Simulation summary

At the transition-state theory on HSE06-D3(BJ)//r²SCAN+rVV10 level, the reaction [C5H13O2Si]* + Ru(chd)(CO)3 → [C5H13O2Si]Ru(chd)(CO)2* + CO (Ru(chd)(CO)3 = tricarbonyl(1,3-cyclohexadiene)ruthenium) at a full inhibitor layer of trimethoxy(propyl)silane (bound by Si(nPr)(OMe)3 + H* → SiC5H13O2* + CH4O; 2.8 per nm²), less one molecule per cell, on amorphous SiO2 with 4.1 OH per nm² (1.45 nm² cell, gas at 10 Pa) (remark: not checked against measurements; an unconfirmed saddle; one patch of a glass that a learned potential made; the slab has a lower form; with estimated vibrations) shows a common logarithm of the forward reaction rate coefficient (per second, from the adsorbed state) at 250 °C of -5.8.

At the transition-state theory on rev-vdW-DF2//r²SCAN+rVV10 level, the reaction O-H* + RuO4 → O-RuO3(OH)* on amorphous Al2O3 with 7.2 OH/nm² (at a gas pressure of 10 Pa, in a 1.11 nm² simulation cell) (remark: this method missed its lab check on sticking probabilities; includes a surface proton's move; one patch of a glass that a learned potential made; other bonds change too; the slab has a lower form; with estimated vibrations) shows a common logarithm of the forward reaction rate coefficient (per second, from the adsorbed state) at 250 °C of 1.1.

According to transition-state theory on rev-vdW-DF2//r²SCAN+rVV10, the reaction [C6H5O]* + MoO2Cl2 → Cl* + [C6H5O]MoO2Cl at a full inhibitor layer of phenol (bound by phenol → C6H5O* + H*; 1.7 per nm²) on amorphous Si3N4 with 4.3 NH2 and 4.3 NH per nm² (1.16 nm² cell, gas at 10 Pa) (remark: not checked against measurements; its edge-sharing tetrahedra may be unusually reactive; one patch of a glass that a learned potential made; the slab has a lower form; with estimated vibrations) has a common logarithm of the forward reaction rate coefficient (per second, from the adsorbed state) at 400 °C of -1.7.

According to transition-state theory on optB88-vdW//r²SCAN+rVV10, the reaction O-H* + HfCp2Me2 → O-Hf(C5H5)Me2* + CpH (HfCp2Me2 = bis(cyclopentadienyl)dimethylhafnium) at a full inhibitor layer of butanethiol (bound by BuSH + OH* → C4H9S* + H2O; 3.3 per nm²), less one molecule per cell, on amorphous HfO2 with 6.7 OH/nm² (at a gas pressure of 10 Pa, in a 1.19 nm² simulation cell) (remark: not checked against measurements; one patch of a glass that a learned potential made; with estimated vibrations) has a common logarithm of the forward reaction rate coefficient (per second, from the adsorbed state) at 250 °C of 0.4.

According to transition-state theory on rev-vdW-DF2//r²SCAN+rVV10, the reaction Ru(EtCp)2 → C14H17Ru* + H* (by C-H scission; Ru(EtCp)2 = bis(ethylcyclopentadienyl)ruthenium) at a full inhibitor layer of aniline (bound by aniline → C6H6N* + ½ H2; 1.9 per nm²) on clean ruthenium (0001) surface (at a gas pressure of 10 Pa, in a 1.57 nm² simulation cell) (remark: not checked against measurements; with estimated vibrations) has a common logarithm of the forward reaction rate coefficient (per second, from the adsorbed state) at 250 °C of 12.4, a log10(k_rev/s⁻¹) at 250 °C of 6.5 and a decadic logarithm of the reaction probability per incident molecule at 250 °C of 0.0.